{"formula": "MoNiP2", "sg": "P6_3/mmc", "case": "neutral P antisite on the Mo site, supercell of 32 atoms", "xc": "PBE", "mean outward relaxation of the nearest neighbours around the defect [Å]": -0.042, "maximum host-atom displacement [Å]": 0.097}
{"formula": "SnGe", "sg": "P3m1", "case": "neutral Sn vacancy (next to 4 Sn), supercell of 32 atoms", "xc": "PBEsol", "mean outward relaxation of the nearest neighbours around the defect [Å]": -0.596, "maximum host-atom displacement [Å]": 0.639}
{"formula": "SnGe3Si2N8", "sg": "Pm", "case": "neutral N vacancy (site 3 of 8), supercell of 42 atoms", "xc": "PBEsol", "mean outward relaxation of the nearest neighbours around the defect [Å]": -0.043, "maximum host-atom displacement [Å]": 0.314}
{"formula": "Cu8O3S", "sg": "P-42m", "case": "neutral O vacancy (site 2 of 2), supercell of 24 atoms", "xc": "PBEsol", "mean outward relaxation of the nearest neighbours around the defect [Å]": -0.297, "maximum host-atom displacement [Å]": 0.353}
{"formula": "Mo3TiS8", "sg": "P-6m2", "case": "neutral S vacancy (site 4 of 4), supercell of 36 atoms", "xc": "rev-vdW-DF2", "mean outward relaxation of the nearest neighbours around the defect [Å]": 0.006, "maximum host-atom displacement [Å]": 0.082}
{"formula": "ZnMg2STe2", "sg": "P3m1", "case": "neutral Te vacancy (next to 4 Mg), supercell of 24 atoms", "xc": "r2SCAN", "mean outward relaxation of the nearest neighbours around the defect [Å]": -0.343, "maximum host-atom displacement [Å]": 0.379}
{"formula": "CdPtF6", "sg": "R-3", "case": "neutral F vacancy, 32-atom cell", "xc": "PBEsol", "mean outward relaxation of the nearest neighbours around the defect [Å]": -0.134, "maximum host-atom displacement [Å]": 0.320}
{"formula": "Ti2ZrBa3O9", "sg": "P-3m1", "case": "neutral O vacancy (next to 2 Ti), supercell of 30 atoms", "xc": "PBEsol", "mean outward relaxation of the nearest neighbours around the defect [Å]": 0.183, "maximum host-atom displacement [Å]": 0.183}
{"formula": "InSc7N8", "sg": "C2/m", "case": "neutral N vacancy (site 3 of 3), supercell of 32 atoms", "xc": "PBE", "mean outward relaxation of the nearest neighbours around the defect [Å]": 0.049, "maximum host-atom displacement [Å]": 0.255}
{"formula": "SnGe3Si8", "sg": "P3m1", "case": "neutral Si vacancy (site 5 of 8), supercell of 36 atoms", "xc": "PBEsol", "mean outward relaxation of the nearest neighbours around the defect [Å]": -0.382, "maximum host-atom displacement [Å]": 0.565}
{"formula": "CsCl-type TlCa", "case": "neutral Tl vacancy, supercell of 32 atoms", "xc": "r2SCAN", "mean outward relaxation of the nearest neighbours around the defect [Å]": -0.037, "maximum host-atom displacement [Å]": 0.037}
{"formula": "GeSi3", "sg": "P3m1", "case": "neutral Ge vacancy (site 1 of 3), supercell of 48 atoms", "xc": "PBEsol", "mean outward relaxation of the nearest neighbours around the defect [Å]": -0.337, "maximum host-atom displacement [Å]": 0.367}
{"formula": "CuNi2O4", "sg": "Fd-3m", "case": "neutral Cu vacancy, 28-atom cell", "xc": "PBEsol", "mean outward relaxation of the nearest neighbours around the defect [Å]": 0.066, "maximum host-atom displacement [Å]": 0.067}
{"formula": "Zn5MgO6", "sg": "R3", "case": "neutral Zn vacancy (site 1 of 3), supercell of 24 atoms", "xc": "PBEsol", "mean outward relaxation of the nearest neighbours around the defect [Å]": 0.205, "maximum host-atom displacement [Å]": 0.218}
{"formula": "Cu6SeS5", "sg": "P3m1", "case": "neutral Cu vacancy (site 1 of 6), supercell of 36 atoms", "xc": "PBEsol", "mean outward relaxation of the nearest neighbours around the defect [Å]": 0.024, "maximum host-atom displacement [Å]": 0.229}
{"formula": "HfNbCN", "sg": "R3m", "case": "neutral C vacancy, 28-atom cell", "xc": "r2SCAN", "mean outward relaxation of the nearest neighbours around the defect [Å]": 0.091, "maximum host-atom displacement [Å]": 0.096}